r²SCAN with HSE06's shift predicts that non-crystalline Zr0.61Al0.39OxNy (N/(N+O) = 0.44) (remark: a learned potential made the glass) has a calculated Tauc band gap of 3.485 eV and an index of refraction (n) for 633 nm light of 2.336.

r2SCAN predicts that amorphous Ta76Mo19Ni5 (remark: a learned potential made the glass; some cells are partly ordered; this method failed its lab check) has a thermal conductivity κ at 100 K of 2.15 W/mK, a thermal conductivity κ at 150 K of 3.06 W/mK, a thermal conductivity κ at 200 K of 3.95 W/mK, a thermal conductivity κ at 250 K of 4.83 W/mK, a thermal conductivity κ at 400 K of 7.50 W/mK and a thermal conductivity κ at 500 K of 9.30 W/mK.

r²SCAN with HSE06's shift predicts that non-crystalline Ta0.88Zr0.12O2.44 (remark: a learned potential made the glass) has a calculated Tauc band gap of 4.663 eV and an index of refraction (n) for 633 nm light of 2.121.

r²SCAN+rVV10 gives non-crystalline Si0.74Mg0.18B0.08OxNy (N/(N+O) = 0.15) (remark: a learned potential made the glass; the cells have voids) a longitudinal sound velocity of 6.79 km s⁻¹ and a shear sound velocity of 3.91 km s⁻¹.

r²SCAN with HSE06's shift gives non-crystalline Ge35Sb6Te59 (remark: a learned potential made the glass; this method failed a lab check: Tauc gap, between like materials) a calculated Tauc band gap of 0.292 eV.

r2SCAN gives a-B28C6Co60W6 (remark: a learned potential made the glass) a ρ of 9.03 g/cm3.

r²SCAN+rVV10 predicts that non-crystalline As20Ga15Ge9Te56 (remark: a learned potential made the glass; this method failed its lab check; its conductivities tend to be low) has a thermal conductivity (Allen-Feldman, 600 K) of 0.133 W/mK.

r²SCAN+rVV10 gives non-crystalline As24Se68Te8 (remark: a learned potential made the glass) a ρ of 4.49 g/cm3.